DFT (r2SCAN) gives CdMg$_{2}$S$_{3}$ [Fdd2, no. 43] a powder SHG coefficient of 3.97 pm/V, a maximum SHG coefficient d for parallel pump and harmonic polarizations of 5.44 pm/V and a nonlinear optical Miller delta δ$_{M}$ of 0.116 pm/V.

DFT (r2SCAN) gives NaSm3SiS7 [P63] a powder SHG coefficient of 1.66 pm/V, a maximum SHG coefficient d for parallel pump and harmonic polarizations of 3.13 pm/V and a nonlinear optical Miller delta δ$_{M}$ of 0.011 pm/V.

DFT (r2SCAN) predicts that Zn5In2S8 [I-4m2] has a powder SHG coefficient of 12.7 pm/V, a maximum SHG coefficient d for parallel pump and harmonic polarizations of 17.4 pm/V and a nonlinear optical Miller delta δ$_{M}$ of 0.134 pm/V.

DFT (r2SCAN) predicts that GaAg$_{2}$SbSe$_{4}$ [I$\bar{4}$, no. 82] has a powder SHG coefficient of 48.6 pm/V, a maximum SHG coefficient d for parallel pump and harmonic polarizations of 66.3 pm/V and a nonlinear optical Miller delta δ$_{M}$ of 0.085 pm/V.

DFT (r2SCAN) predicts that V$_{3}$TaSnO$_{12}$ [R3c, no. 161] has a powder SHG coefficient of 1.70 pm/V, a maximum SHG coefficient d for parallel pump and harmonic polarizations of 2.34 pm/V and a nonlinear optical Miller delta δ$_{M}$ of 0.083 pm/V.

DFT (r2SCAN) predicts that KNa2CuO2 [I4mm] has a powder SHG coefficient of 0.35 pm/V, a maximum SHG coefficient d for parallel pump and harmonic polarizations of 0.43 pm/V and a nonlinear optical Miller delta δ$_{M}$ of 0.035 pm/V.

DFT (r2SCAN) gives Hf$_{4}$Ca$_{3}$SrO$_{12}$ [Pm, no. 6] a powder SHG coefficient of 0.20 pm/V, a maximum SHG coefficient d for parallel pump and harmonic polarizations of 0.40 pm/V and a nonlinear optical Miller delta δ$_{M}$ of 0.007 pm/V.

DFT (r2SCAN) predicts that BaGeB$_{2}$S$_{6}$ [P1, no. 1] has a powder SHG coefficient of 16.7 pm/V, a maximum SHG coefficient d for parallel pump and harmonic polarizations of 26.0 pm/V and a nonlinear optical Miller delta δ$_{M}$ of 0.158 pm/V.

DFT (r2SCAN) gives MgSrBaAs$_{2}$ [Cmc2$_{1}$, no. 36] a powder SHG coefficient of 9.04 pm/V, a maximum SHG coefficient d for parallel pump and harmonic polarizations of 21.9 pm/V and a nonlinear optical Miller delta δ$_{M}$ of 0.029 pm/V.

DFT (r2SCAN) gives Mo$_{3}$La$_{2}$O$_{12}$ [P$\bar{4}$2$_{1}$m, no. 113] a powder SHG coefficient of 1.62 pm/V, a maximum SHG coefficient d for parallel pump and harmonic polarizations of 2.22 pm/V and a nonlinear optical Miller delta δ$_{M}$ of 0.158 pm/V.

DFT (r2SCAN) predicts that AlIn$_{3}$As$_{4}$ [P$\bar{4}$3m, no. 215] has a powder SHG coefficient of 84.6 pm/V, a maximum SHG coefficient d for parallel pump and harmonic polarizations of 116 pm/V, an optical index n of 3.31 and a nonlinear optical Miller delta δ$_{M}$ of 0.086 pm/V.

DFT (r2SCAN) predicts that BaNbO2N [P4mm] has a powder SHG coefficient of 17.5 pm/V, a maximum SHG coefficient d for parallel pump and harmonic polarizations of 21.0 pm/V and a nonlinear optical Miller delta δ$_{M}$ of 0.212 pm/V.